At the rev-vdW-DF2 with HSE06 band edges level, interstitial Ni (Ni_i) in alpha-Bi2Se3 (Δμ_i = 0 for all elements, relative to the elemental phases) (remark: a lower state may be missing; not checked against measurements) shows a defect formation energy E^f for a mid-gap Fermi level of 0.66 eV and a lowest-formation-energy charge state at midgap of 0.00 e.

At the r2SCAN with HSE06 band edges level, a W-on-Al substitution (W_Al) in cubic ordered Ga0.25Al0.75P (space group No. 215) (chemically ordered alloy, elemental reservoirs (Δμ_i = 0 for all species)) (remark: not checked against measurements) shows a defect formation energy E^f for a mid-gap Fermi level of 3.43 eV and a lowest-formation-energy charge state at midgap of 1 e.

According to rev-vdW-DF2 with HSE06 band edges, a Sc-on-Al substitution (Sc_Al) in cubic ordered AlSb0.125As0.875 (space group No. 216) (ordered alloy, 16e Wyckoff site, 4-fold As coordination, average bond length 2.48 Å, chemical potentials of the pure elements) (remark: not checked against measurements) has a defect formation energy E^f for a mid-gap Fermi level of -0.34 eV and a lowest-formation-energy charge state at midgap of 0.00 e.

According to r2SCAN+rVV10 with HSE06 band edges, interstitial Co (Co_i) in tetragonal ordered Mg0.5Zn0.5Se (space group No. 115) (chemically ordered alloy, elemental reservoirs (Δμ_i = 0 for all species)) (remark: a lower state may be missing; not checked against measurements) has a defect formation energy E^f for a mid-gap Fermi level of 1.70 eV and a lowest-formation-energy charge state at midgap of 1 e.